## Ca₃Ir₂Mn₂O₁₂ in P1
r2SCAN+U results
shear modulus: 75.4 GPa
Young's modulus: 192 GPa
Poisson ratio: 0.27
density: 6.26 g/cm³
hydrostatic bulk modulus: 139 GPa
universal anisotropy index: 0.16

## Cr2N in P21/c
r²SCAN results
largest spin moment within a sphere: 2.11 μB

## Cl₄F₂In₂Nb in C2/m
r2SCAN+rVV10 results
mean electron mass: 20.00 electron masses

## La2Rh4Ge3P in P-4m2
r²SCAN results
reflectance (450 nm): 47 %
reflectance (550 nm): 43 %
reflectance (633 nm): 44 %
reflectance (650 nm): 47 %